GGA-PBEsol predicts that grain-boundary Ru in fcc Cu (Σ9 asymmetric tilt, planes (111)/(-1-15), axis [1-10]) (1 solute atom per 1.00 nm²) (remark: the same calculation in r2SCAN missed its lab check) has a segregation energy from a substitutional site in bulk Cu (negative if bound) (most stable site) of -0.15 eV.